Computed values

BiCaNa (F$\bar{4}$3m) by LDA -> lowest ω$_{opt}$(Γ) (< 0 if imaginary) 143.9 cm-1